Task: estimate the r2SCAN+rVV10 result for HfNb$_{4}$C$_{2}$N$_{3}$ (R3m, No. 160) (+1.6% (0001) biaxial strain, out-of-plane dimension fixed).
Answer: density of states within about 0.2 eV of the Fermi level 0.347 states/eV per atom

Q: What does PBEsol+SOC give for TiMoAlC (P$\bar{6}$m2, No. 187) (at p = 8 GPa)?
A: The density of states within about 0.2 eV of the Fermi level is 0.507 states/eV per atom.

Q: What does vdW-DF-cx give for KHgCl3 (Pm-3m)?
A: The density of states within about 0.2 eV of the Fermi level is 0.046 states/eV per atom, the shear modulus (Hill average) is 13.25 GPa, the Young's modulus (Hill average) is 36.14 GPa, the elastic constant C11 is 80.61 GPa, the elastic constant C12 is 26.05 GPa and the elastic constant C44 is 7.79 GPa.

Task: estimate the GGA-PBEsol result for PrFe2Ge2 (I4/mmm) (+1.12% shear strain between [100] and [001]) (remark: doubtful).
Answer: density of states within about 0.2 eV of the Fermi level 1.412 states/eV per atom, spin polarisation near the Fermi level 60.95 %, largest spin moment on one atom 1.882 μB and energy relative to the unstrained cell 0.464 meV/atom

Q: What does GGA-PBE give for TaWMo$_{2}$As$_{4}$ (Pmm2, No. 25) (keeping the TaWMo$_{2}$P$_{4}$ lattice)?
A: The density of states within about 0.2 eV of the Fermi level is 0.451 states/eV per atom.

Task: estimate the GGA-PBEsol result for NiAs-type CrSb (P6$_{3}$/mmc, No. 194) (at p = 5 GPa).
Answer: density of states within about 0.2 eV of the Fermi level 0.597 states/eV per atom, spin polarisation near the Fermi level 20.31 % and largest spin moment on one atom 2.429 μB
When CrSb (B8_1 (NiAs type), P63/mmc) at ambient pressure is measured, the ordered moment is 2.7 μB (for Cr, given as 2S, below Neel point, neutron diffraction).

Task: estimate the GGA-PBE result for Mn$_{3}$Co$_{3}$Pt$_{2}$ (P4mm, No. 99) ((001) biaxial strain, ε = +2%) (remark: not the ground state).
Answer: density of states within about 0.2 eV of the Fermi level 0.896 states/eV per atom, spin polarisation near the Fermi level -40.23 %, largest spin moment on one atom 3.514 μB and mean in-plane stress, positive in tension 2.228 GPa

Q: What does r²SCAN give for TaNbIr$_{2}$ (P4/mmm, No. 123) ((001) biaxial strain, ε = +1.6%)?
A: The density of states within about 0.2 eV of the Fermi level is 0.785 states/eV per atom, the energy relative to the unstrained cell is 11.59 meV/atom and the mean in-plane stress, positive in tension is 7.248 GPa.